Calculated properties

Crystal  Symmetry  Case  Theory  Remark  Result
CdHgSSe  R3m  -3% biaxial strain in the (0001) plane  Stillinger-Weber (force field)  -  energy relative to the unstrained structure 17.86 meV per atom; avg. in-plane stress (+ = tension) -3.720 GPa
ordered Sn0.5Ge0.25Si0.25  P3m1, trigonal  uniaxial strain ε = +1% along [0001]  LDA  doubtful  energy relative to the unstrained structure 0.843 meV per atom
CNTi2  Pmmn, orthorhombic  +1.6% strain along the [010] axis, no transverse cell relaxation  GFN1-xTB (tight binding)  -  energy relative to the unstrained structure 3.480 meV per atom; uniaxial stress σ (positive in tension) 6.385 GPa
hcp Ti  -  under +1.8% shear between [0001] and [1-100]  GFN1-xTB (tight binding)  -  energy relative to the unstrained structure 0.831 meV per atom; shear stress 0.831 GPa
HfO6RuSr2  C2/m, monoclinic  ε_biax = +1% in the (001) plane  MACE-MPA-0 (machine-learned potential)  -  energy relative to the unstrained structure 1.880 meV per atom; avg. in-plane stress (+ = tension) 2.269 GPa
ordered W0.5Mo0.5  Ama2, orthorhombic  ε_biax = +1.2% in the (010) plane  EAM (force field)  -  energy relative to the unstrained structure 6.632 meV per atom; avg. in-plane stress (+ = tension) 5.321 GPa
ordered Zr0.5Ti0.5O2  Cm, monoclinic  +1.6% strain along the [010] axis, no transverse cell relaxation  rigid-ion Morse (force field)  -  energy relative to the unstrained structure 3.535 meV per atom; uniaxial stress σ (positive in tension) 5.077 GPa
ordered AlP0.25As0.75  Pmm2, orthorhombic  ε_biax = -0.8% in the (001) plane  SevenNet-l3i5 (machine-learned potential)  -  energy relative to the unstrained structure 0.869 meV per atom; avg. in-plane stress (+ = tension) -0.761 GPa
Fe3Li3NbO8  R-3m, rhombohedral  uniaxial strain ε = -1.5% along [0001]  PET-OMat-S (machine-learned potential)  -  energy relative to the unstrained structure 0.893 meV per atom; uniaxial stress σ (positive in tension) -1.819 GPa
Ga5InP6  P3m1, trigonal  under +5.4% shear between [1-100] and [11-20]  GFN1-xTB (tight binding)  -  energy relative to the unstrained structure 7.678 meV per atom; shear stress 2.020 GPa
AlAs6Ga4In  Cm, monoclinic  (001) in-plane biaxial strain of +3.6%, no out-of-plane cell relaxation  MACE-MPA-0 (machine-learned potential)  -  energy relative to the unstrained structure 26.63 meV per atom; avg. in-plane stress (+ = tension) 4.392 GPa
O6PbRu2Sr  I-42m, tetragonal  ε_biax = +1% in the (001) plane  MACE-MPA-0 (machine-learned potential)  -  energy relative to the unstrained structure 1.069 meV per atom; avg. in-plane stress (+ = tension) 1.335 GPa
LiOH  R3m  -4.5% uniaxial strain along [0001], other dimensions held  PBEsol  -  energy relative to the unstrained structure 6.147 meV per atom; uniaxial stress σ (positive in tension) -5.156 GPa
CMgSeSn  R3m, rhombohedral  uniaxial strain ε = -0.8% along [11-20]  rSCAN  -  energy relative to the unstrained structure 0.342 meV per atom; uniaxial stress σ (positive in tension) -0.648 GPa
AsBiGa2  P3m1, trigonal  uniaxial strain ε = -2% along [1-100]  PBE  -  energy relative to the unstrained structure 2.292 meV per atom; uniaxial stress σ (positive in tension) -1.352 GPa
ordered Zr0.5Hf0.5O2  P-4m2, tetragonal  ε_biax = -1% in the (001) plane  AM05  -  energy relative to the unstrained structure 4.266 meV per atom; avg. in-plane stress (+ = tension) -5.944 GPa